Computed values

single-silanol-terminated (101) surface of α-cristobalite SiO2 with a hydroxyl density of 4.9 nm⁻², etch step (*O)2SiF2 + MeOH(g) → (*O)SiF2(OCH3) + *OH (MeOH breaking the Si-O back bond; once the site has reacted with 1 HF), computational cell spanning 1.63 nm² in the surface plane
functional: r2SCAN+rVV10
remark: charges from the smooth valence density
transition-state Bader charge q of the reacting silicon atom: 3.27 e
transition-state Bader charge q of the reacting hydrogen atom: 0.66 e

amorphous Si3N4 with 4.3 NH2 and 4.3 NH per nm², reaction [C5H7O2]* + HfCp(OMe)3 → OMe* + [C5H7O2]Hf(C5H5)(OMe)2 (HfCp(OMe)3 = (cyclopentadienyl)trimethoxohafnium) at a full inhibitor layer of acetylacetone (enol) (bound by Hacac + NH2* → C5H7O2* + NH3; 3.4 per nm²), less one molecule per cell,, 1.16 nm² cell
functional: r2SCAN+rVV10
remark: an unconfirmed saddle; one patch of a glass that a learned potential made; the slab has a lower form
transition-state Bader charge of the reacting Si atom: 3.17 e
transition-state Bader charge of the reacting Hf atom: 2.58 e